- scandium osmium carbide Sc3OsC4 (#71), (112) face: r2SCAN+rVV10 electron work function 3.71 eV